DFT results

1. RuBa₃NaO₆ (space group #167), K on the Ba site (K_{Ba}), on 1 of 12 sublattice sites: HSE06 (remark: not the ground state; doubtful: it includes the strain energy of another functional's geometry) substitution energy 4.32 eV
2. SnFe₃ (space group #194), (10-10) face, 9.3-Å-thick slab: PBEsol density of states within about 0.2 eV of the Fermi level 0.783 states/eV per atom, spin polarisation near the Fermi level -11.45 %, largest spin moment on one atom 2.449 μB
3. Al₈CuRu₃ (space group #71), (010) face, 8.3-Å-thick slab: HSE06 density of states within about 0.2 eV of the Fermi level 0.138 states/eV per atom
4. FeMn₂Sr₃O₉ (space group #156), neutral vacant Mn site (Va_{Mn}) (site 1 of 2), supercell of 45 atoms: HISS net spin moment of the cell 7 μB, largest spin moment on one atom 2.869 μB
5. Ca4Bi4O8IBrCl2 (space group Cm): PBEsol (remark: doubtful) hole mass (harmonic mean over directions) 1.880 m_e
6. Zr5C2N3 (space group I4/mmm), (110) surface, 6.9 Å film: SOGGA work function 2.80 eV
7. Hf4SbAsP2 (space group P-6m2), (11-20) surface, 9.3 Å film: PBEsol surface energy 1.88 J/m²
8. Au3Ag3In2 (space group P3m1), (11-20) surface, 4.4 Å film: HSE06 work function 4.45 eV
9. Ga₂In₅N₇ (space group #119): PBEsol shear modulus (Hill average) 62.67 GPa, Young's modulus (Hill average) 164.7 GPa, elastic constant C11 251.3 GPa, elastic constant C12 65.66 GPa, elastic constant C13 124.1 GPa
10. InAg₂ (space group #62), (010) face, 6.3-Å-thick slab: PBEsol work function 4.14 eV
11. K2OsO2Cl4 (space group I4/mmm), (101) surface, 5.4 Å film: HISS ionization potential 7.94 eV
12. Zr₃HfN₄ (space group #187), neutral Hf-on-Zr antisite (Hf_{Zr}) (site 2 of 2), supercell of 32 atoms: r2SCAN density of states within about 0.4 eV of the Fermi level 0.251 states/eV per atom
13. MnScGe (space group #189), (10-10) face, 16.9-Å-thick slab: HSE06 (remark: doubtful: it includes the strain energy of another functional's geometry) surface energy 1.62 J/m²
14. Y₃AsS₂ (space group #164), (10-10) face, 13.6-Å-thick slab: vdW-DF2 density of states within about 0.2 eV of the Fermi level 0.460 states/eV per atom
15. Ga₄InSb₅ (space group #44), (100) face, 8.8-Å-thick slab: HSE06 electron affinity 3.76 eV
16. NiK₂O₂, (110) thin film, ≈11-Å-thick layer: PBEsol+SOC net magnetic moment 0.40 μB per atom